DFT results

Ga₂Mg₃O₆ (R3m, No. 160), -0.8% biaxial strain parallel to (0001) / r2SCAN / strain normal to the (0001) plane 0.602 %